crystal  method  remark  breaking Mo-N bond distance at the TS [Å]  magnitude of the TS imaginary frequency with the slab atoms held fixed [cm^-1]  Bader charge on the adsorbate in the transition state (net) [e]  ZPE difference between transition state and initial state [eV]
the reaction Mo(HN(CH3)2)(N(CH3)2)(NH)* → Mo(N(CH3)2)(NH)* + HN(CH3)2* on Mo/N-terminated β-Mo2N(001)  rev-vdW-DF2  the barrier may be too low, as DFT didn't follow the whole path  3.58  52  -0.60  -0.10